Calculated properties

CN$_{2}$Nb$_{3}$ (P$\bar{6}$m2) was studied in PBE, where its lowest Γ-point phonon frequency excluding acoustic modes (imaginary reported as negative) equals 153.5 1/cm.
A neutral S-on-Se antisite defect (site 1 of 2) in Hf$_{2}$SSe$_{2}$Te (P3m1) (24-atom supercell) was studied in r2SCAN+D3(BJ), where its average outward breathing displacement of the defect's nearest neighbours equals -0.023 angstrom and its largest displacement of a host atom equals 0.023 angstrom.
an AsIn$_{5}$P$_{2}$Sb$_{2}$(010) slab (Cm) (film thickness 4.4 Å) was studied in PBEsol, where its CBM depth below vacuum equals 3.64 eV.
Within PET-MAD-S 1.6 (machine-learned potential), a tetragonal copper cadmium germanium selenide(100) slab (film thickness 11.5 Å) is found to have a surface energy of 0.70 J m⁻².
Within PBE, ordered Cd0.25Mg0.75Se0.25Te0.5S0.25 (Pmm2) (remark: doubtful: it includes the strain energy of another functional's geometry) is found to have an alloy formation enthalpy from the Pmm2 parent compounds CdMg$_{3}$SeTe$_{3}$ and CdMg$_{3}$SeS$_{3}$ of 13.57 meV/atom.
Within PBEsol, the (11-20) surface of SiTiN2 (R-3m) (5.6 Å film) is found to have an E$_{vac}$ − E$_{F}$ of 4.14 eV.
Within PBE, a (100) film of In6Al (about 12 Å thick, with Sn for the outermost In) is found to have a mean NN distance of 3.051 angstrom, a thickness d from the bottommost to the topmost atom of 10.33 angstrom and a substituent–host NN distance in the slab of 2.922 angstrom.
Within HSE06, rock-salt nickel monoxide (remark: not the ground state) is found to have a total magnetic moment per atom of 1.00 Bohr magnetons per atom.
Within r2SCAN, the (11-20) surface of Ge2SiC (P3m1) (5.2 Å film) is found to have a CBM depth below vacuum of 4.84 eV.
InAlAsSb (R3m) was studied in PBE (remark: doubtful), where its N(E) within ~0.2 eV of E$_{F}$ equals 0.040 states/eV per atom.
A neutral Mo-on-As antisite defect (6-fold site) in AsMoP (Cm) (36-atom supercell, referenced to the pure elements) was studied in MACE-MPA-0 (machine-learned potential), where its defect formation energy equals 1.71 eV.
A neutral As vacancy (6-fold site) in Ti2GaAs3 (P-6m2) (24-atom cell, from the pure elements) was studied in PBEsol (remark: doubtful: it includes the strain energy of another functional's geometry), where its defect formation energy equals 3.52 eV.